Calculated properties

| compound | space group | system | functional | remark | b(⁹¹Zr) (axial hf coupling, A∥ = a + 2b) [MHz] |
|---|---|---|---|---|---|
| monoclinic zirconium oxide | P21/c, monoclinic | (Al(Zr) + Cl(O)) complex, charge -1, spin 1/2, on the O site with 3 Zr at a mean 2.09 Å, about C1 symmetry, nucleus: Zr with 7 O at 2.05 to 2.31 Å, 5.65 Å from the atom with the most spin | r2SCAN on HSE06 geometries | hardly checked against measurements for such a metal; the orbital term is left out, and may be large; the isotropic part lacks core polarization; in a test radical the isotropic part was over 25% off the all-electron value | 0.45 |
| HZO | Pc, monoclinic | (Al(Zr) + H(i)) complex, polar orthorhombic phase, Hf and Zr in alternate (001) planes, charge -1, spin 1/2, about C1 symmetry, nucleus: Zr with 7 O at 2.09 to 2.48 Å, with the most spin | DD-PBE0 on HSE06 geometries | hardly checked against measurements for such a metal; this charge is never the stable one; the orbital term is left out, and may be large; the isotropic part lacks core polarization | -13.0 |